Computed values

DFT-r2SCAN predicts that BaAg(SeO4)2 in P-1, no. 2 has a mean atomic spin moment of silver including its induced spin density of 1 μB.
r2SCAN+rVV10 gives Fr2TaI6 in I4/mmm a mean atomic spin moment of tantalum including its induced spin density of 1 μB.
r2SCAN+U predicts that orthorhombic perovskite NaCoF3 has a mean atomic spin moment of cobalt including its induced spin density of 3 μB.
r2SCAN+U gives double perovskite Sr2CrSbO6 in I4/m, no. 87 a mean atomic spin moment of chromium including its induced spin density of 3 μB.
DFT-r2SCAN gives Gd2Mn3Sb4S12 in P-1, no. 2 a mean atomic spin moment of gadolinium including its induced spin density of 7 μB.
r2SCAN+rVV10 gives CoC6O2N6H8 in C2/m, no. 12 a mean atomic spin moment of cobalt including its induced spin density of 3 μB.
DFT-r2SCAN gives Bi2MgRuO6 in P21/c, no. 14 a mean atomic spin moment of ruthenium including its induced spin density of 2 μB.
r2SCAN+U gives EuPd3S4 in Pm-3n a mean atomic spin moment of europium including its induced spin density of 6.82 μB.
r2SCAN+rVV10 gives RbAcVS4 in P21/m, no. 11 a mean atomic spin moment of vanadium including its induced spin density of 1 μB.
r2SCAN+rVV10 gives C3H9Cl2CuNO2 in P21/c a mean atomic spin moment of copper including its induced spin density of 1 μB.
r2SCAN+rVV10 predicts that Au2TcBr6 in C2/c, no. 15 has a mean atomic spin moment of technetium including its induced spin density of 3 μB.
r2SCAN+rVV10 gives AgBi2Cl8 in P-1 a mean atomic spin moment of silver including its induced spin density of 1 μB.